Simulation summary

gas-phase reaction Cu(mmp) → Cu + mmp, mmp: 1-methoxy-2-methyl-2-propoxo | PBE0-D3(BJ) | shortest Cu-O distance to the leaving ligand in the reactant 1.822 Å | r_max(Cu–O), leaving ligand, reactant 2.271 Å | total bond order to the leaving ligand (Wiberg-Mayer analysis) 0.65 | sum of Bader atomic charges over the leaving ligand in the reactant -0.62 e | electronic dissociation energy to unrelaxed fragments 270 kJ mol⁻¹